DFT results

| compound | system | theory | remark | result |
|---|---|---|---|---|
| reaction Cu(hfac)(cod)* → Cu(hfac)* + cod* on Al-terminated θ-CuAl2(001) precovered with 3.8 C2H5 per nm² | 1.83 nm² cell, cod: 1,5-cyclooctadiene, hfac: hexafluoroacetylacetonate | optB88-vdW//rev-vdW-DF2 | the same calculation in rev-vdW-DF2 missed its lab check on clean surfaces' barriers; the surface itself rearranges; the layer rearranges into a higher form than its reference, and a lower one may exist; further bonds break past the saddle | energy of the transition state relative to the gas-phase reactant -2.33 eV |
| indium at the coincidence-lattice interface of rhodium (111) with the (0001) face of β-phase Si3N4 | one solute atom per 1.56 nm², matched at 25:3 surface cells, rotated by 30°, Si3N4 strained by 2% and 2% | PBEsol | the same calculation in r2SCAN missed its lab check; an idealized interface, with no sites tried inside the Si3N4; the fracture surfaces are metastable | Rice-Wang change in the work of separation per solute atom (negative if embrittling) (solute on the Rh fracture surface) -0.66 eV |
| Sr/Si co-doped rocksalt AlN with 4.17% Sr and 4.17% Si on the cation sites | stress-free, one quasi-random Al44Sr2Si2N48 cell | r2SCAN+rVV10 | this method missed its lab check | energy relative to the wurtzite phase 422.4 meV per formula unit |
| near-interface Si dangling bond (N3 backbonds) + CH3, Si3N4 on polar GaN | 1.0 Å into the amorphous Si3N4 from interface 2, the N face, (000-1), of GaN against Si3N4 | r2SCAN | one site in one model; the site was built around H, so may be tight; a lower structure may be missing; not checked against measurements | passivation reaction energy (negative if exothermic) exchanging atoms with graphite and H2 molecules (Fermi level at mid-gap of GaN) -0.28 eV; passivation reaction energy (negative if exothermic) from CH4, releasing 1/2 H2 (Fermi level at mid-gap of GaN) 0.96 eV |